Computed values

compound & space group & system & theory & net magnetization [Bohr magnetons per atom] \\
\hline
NbCo2Pt & P4/mmm & on the lattice of VCo2Pt & PBEsol & 0.15 \\
Fe$_6$PtPdNi$_2$ & #99 & under biaxial strain of -1.5% in the (001) plane & PBEsol & 1.79 \\
Ba2FePtO6 & Fm-3m & +1.6% biaxial strain in the (110) plane & HSE06 & 0.60 \\
MnCo$_2$Zn$_3$ & #65 & - & r2SCAN & 1.04 \\
AuNiF6 & P3 & - & PBEsol & 0.13 \\
Sr$_3$NiN$_2$O & #123 & (001)-plane biaxial strain: +1.5%, cell clamped out of plane & EV93 & 0.00 \\
NiCuPt & #74 & at 4.5 gigapascals & BLYP & 0.18 \\
C10H14FeN4O12 & P-1 & - & rVV10 & 0.10 \\
CuOF & #12 & - & HSE06 & 0.33 \\
NiRh3Co4 & P4mm & - & GAM & 1.32 \\
MnSe (manganese(II) selenide) & #164 & under biaxial strain of +2% in the (0001) plane & LDA+U & 0.00 \\
HfMo$_2$TiO$_8$ & #10 & - & HSE06 & 0.33 \\